{"formula": "Au1 Cu1 V6", "sg": "Pm-3, cubic", "xc": "MACE-MPA-0 (machine-learned potential)", "lowest ω_opt(Γ) (< 0 if imaginary) [1/cm]": 83.99}
{"formula": "Al1 Cd3 Pt4", "sg": "I4/mmm, tetragonal", "xc": "HSE06", "lowest ω_opt(Γ) (< 0 if imaginary) [1/cm]": 65.64}
{"formula": "Bi2 Cs3 Li3", "sg": "R-3m, rhombohedral", "xc": "r²SCAN", "lowest ω_opt(Γ) (< 0 if imaginary) [1/cm]": 29.76}
{"formula": "Cs1 Se3 V1", "sg": "C222_1, orthorhombic", "xc": "HSE06", "lowest ω_opt(Γ) (< 0 if imaginary) [1/cm]": -90.23}